Computed values

## monoclinic NaGdCuI5 (No. 5)
r2SCAN meta-GGA results
magnetic moment: 0.88 μB per atom

## Li2BeSiO4 (C2221)
DFT (PBE) results
magnetic moment: 0.00 μB per atom

## hexagonal LiBa2As (No. 194)
DFT (PBE) results
magnetic moment: 0.09 μB per atom

## Cs3AuF6 (I4/m)
r2SCAN+rVV10 results
magnetic moment: 0.00 μB per atom

## orthorhombic Na2VF4 (No. 55)
r2SCAN+U results
magnetic moment: 0.00 μB per atom

## NaLu2NbO6 (Pnnm)
r2SCAN meta-GGA results
magnetic moment: 0.00 μB per atom

## CaNbF7 (Imma)
HSE06 hybrid DFT results
magnetic moment: 0.00 μB per atom

## LiGaI3 (P63/mcm)
r2SCAN+rVV10 results
magnetic moment: 0.00 μB per atom

## NiPd3Al4 (Im-3m)
DFT (PBE) results
magnetic moment: 0.00 μB per atom

## CuNbN2 (C2/m)
r2SCAN+rVV10 results
magnetic moment: 0.00 μB per atom

## orthorhombic BaFeTeO6 (No. 20)
r2SCAN+U results
remark: the magnetic order is undecided
magnetic moment: 0.44 μB per atom

## cubic Gd3Mg4Ag8 (No. 225)
r2SCAN meta-GGA results
magnetic moment: 0.50 μB per atom

## hexagonal Co6NiPt (No. 187)
r2SCAN meta-GGA results
magnetic moment: 1.51 μB per atom

## delafossite LuAgO2
r2SCANh results
magnetic moment: 0.00 μB per atom

## orthorhombic PbHg2Br2 (No. 62)
r2SCAN+rVV10 results
magnetic moment: 0.00 μB per atom

## tetragonal K2Ra2V3F12 (No. 139)
r2SCAN+rVV10 results
magnetic moment: 0.00 μB per atom

## hexagonal La3TiBi5 (No. 193)
r2SCAN+rVV10 results
magnetic moment: 0.00 μB per atom

## trigonal WMo2O6 (No. 162)
r2SCAN meta-GGA results
magnetic moment: 0.00 μB per atom

## tetragonal Li5SbTe (No. 123)
DFT (PBE) results
magnetic moment: 0.00 μB per atom

## orthorhombic LiTiVO4 (No. 31)
r2SCAN+U results
magnetic moment: 0.00 μB per atom

## orthorhombic UTiTe3 (No. 63)
DFT (PBE) results
magnetic moment: 0.75 μB per atom

## monoclinic HgIBr (mercuric bromoiodide) (No. 8)
r2SCAN+D4 results
magnetic moment: 0.00 μB per atom

## Mg2Ta2Ru3Pt (P42/mcm)
DFT (PBE) results
magnetic moment: 0.00 μB per atom

## tetragonal CsAuC2 (No. 123)
r2SCAN+rVV10 results
magnetic moment: 0.00 μB per atom

## beta-strontium hafnium sulfide
r2SCAN+rVV10 results
magnetic moment: 0.00 μB per atom

## Ni4MnCl10 (C2/m)
r2SCAN+U results
remark: the magnetic order is undecided
magnetic moment: 0.00 μB per atom

## orthorhombic PtRh2O4 (No. 31)
r2SCAN meta-GGA results
magnetic moment: 0.10 μB per atom

## orthorhombic Ce4C2Cl5 (No. 71)
r2SCAN+rVV10 results
magnetic moment: 0.00 μB per atom

## Ni2BeSi2P (R3m)
r2SCAN meta-GGA results
magnetic moment: 0.00 μB per atom

## FeF2 (Pbcn)
r2SCAN+U results
magnetic moment: 0.00 μB per atom
measured: FeF2 (amorphous): saturation moment per atom = 1.3 μB (film, approximate; saturated at high field, below 21 K, magnetization)

## NdSn4Sb4 (P-3m1)
r2SCAN+rVV10 results
remark: 4f moments left out
magnetic moment: 0.00 μB per atom

## orthorhombic TiVO4 (No. 20)
r2SCAN+U results
magnetic moment: 0.17 μB per atom